First-principles data

| formula | symmetry | system | method | remark | result |
|---|---|---|---|---|---|
| 3C-carborundum | F-43m | In-for-Si substitution (In_Si), in the growth limit that most favours this defect | r2SCAN with HSE06 band edges | further charges may be stable | defect formation energy at the valence band maximum (q = 0) 4.23 eV; defect formation energy at the valence band maximum (q = -1) 4.83 eV |
| Ca3BN3 | P4/mmm | Ca vacancy, site 2h at 0.5 0.5 0.28, in the growth that favours it most | r2SCAN with HSE06 band edges | - | defect formation energy at the valence band maximum (q = 0) 3.13 eV; defect formation energy at the valence band maximum (q = -1) 3.18 eV; defect formation energy at the valence band maximum (q = -2) 3.38 eV |